Q: What does MACE-MPA-0 (machine-learned potential) give for CaMg$_2$N$_2$O$_8$ (space group P$\bar{3}$)?
A: The compression modulus is 71 GPa.

Q: What does DFT-HSE06 give for Li2ClI (space group I-42d) (+3% biaxial strain in the (001) plane, other dimensions held)?
A: The calculated min. direct gap is 5.322 eV.

Task: estimate the DFT-HSE06 result for KNa2P (space group Pmmn) (+1.5% biaxial strain in the (001) plane, other dimensions held).
Answer: min. optical phonon freq. at Γ (imag. as negative) 51.03 cm-1

Q: What does DFT-PBEsol give for monoclinic ordered Al0.5In0.5GaNAs (space group Pm, No. 6) (ε_biax = +4.5% in the (001) plane) (remark: without LO-TO splitting)?
A: The highest-frequency Γ mode without LO–TO splitting is 530 cm-1.